Task: estimate the r2SCAN meta-GGA result for bcc Mo symmetric tilt Σ9 (114)/[1-10] GB with Pb solute (Mo substitutional site, 1.9 Å off the boundary plane, 1 solute/0.84 nm²) (remark: this method missed its lab check).
Answer: segregation energy from a substitutional site in bulk Mo (negative if bound) -0.96 eV